| Crystal | Symmetry | Functional | Result |
|---|---|---|---|
| Hg<sub>2</sub>SSe | R-3m | rVV10 | theoretical density 8.936 g/cm3; mean nearest-neighbor separation 2.858 Å; length of lattice vector a 4.061 Å; cell parameter along the c axis 20.00 Å; shortest distance between mercury and a neighbouring atom 2.839 Å |
| TaWCN | Cm | GGA-PBE | theoretical density 15.03 g/cm3; mean nearest-neighbor separation 2.192 Å; length of lattice vector a 7.672 Å; b-axis length 2.944 Å; cell parameter along the c axis 5.105 Å; conventional-cell β 131.5 deg |